[DFT (PBEsol)] amorphous SiO2 with 4.1 OH per nm², band of the C-C stretch of CH2 bonded to C and Si (mixed with the C-C stretch of CH3 bonded to C; rock of CH3 bonded to C; one mode per cell) at the reacting site after the step O-H* + Si(nPr)(OMe)3 → O-Si(nPr)(OMe)2* + MeOH, 1.5 nm² cell (remark: not checked against measurements; one small patch, and a learned potential made the glass; another conformer than in r2SCAN+rVV10; the product may have lower forms): IR band intensity per simulation cell (electric field along the surface normal) = 2.3 km/mol